Simulation summary

Bi2Hf3Te2 (space group C2/m) by r2SCAN+rVV10 -> mean interband ε2 from 800 to 2500 nm 15
Cr2MnAl (space group P4mm) by r2SCAN -> mean interband ε2 from 800 to 2500 nm 20
La5BaSe6 (space group C2/m) by r2SCAN+rVV10 -> mean interband ε2 from 800 to 2500 nm 2.9
ordered Mg0.5Zn0.5Ir2Ga (space group P4/mmm) by r2SCAN -> mean interband ε2 from 800 to 2500 nm 14
Ag9Zn2Ga (space group P4/mmm) by r2SCAN -> mean interband ε2 from 800 to 2500 nm 26
AuCo2Ti (space group P4/mmm) by r2SCAN -> mean interband ε2 from 800 to 2500 nm 27
ordered CoTe1.5Se0.5 (space group C2/m) by r2SCAN+rVV10 -> mean interband ε2 from 800 to 2500 nm 25
La2Pt4CuGe3 (space group P-4m2) by r2SCAN -> mean interband ε2 from 800 to 2500 nm 30
LaAl2 (space group P6/mmm) by r2SCAN -> mean interband ε2 from 800 to 2500 nm 16
PdCoLa4I2 (space group P2/m) by r2SCAN+rVV10 -> mean interband ε2 from 800 to 2500 nm 16
Ga2CuPt6 (space group P42/mnm) by r2SCAN -> mean interband ε2 from 800 to 2500 nm 48
ZrFeRh4Zn2 (space group P4/mmm) by r2SCAN -> mean interband ε2 from 800 to 2500 nm 33
PdNi2Se4 (space group Fd-3m) by r2SCAN -> mean interband ε2 from 800 to 2500 nm 38
YAgAu (space group P4/nmm) by r2SCAN -> mean interband ε2 from 800 to 2500 nm 15
Ga2Ni2CaB (space group P4/mmm) by r2SCAN -> mean interband ε2 from 800 to 2500 nm 23
Ag4Pt2Pd (space group R-3m) by r2SCAN -> mean interband ε2 from 800 to 2500 nm 25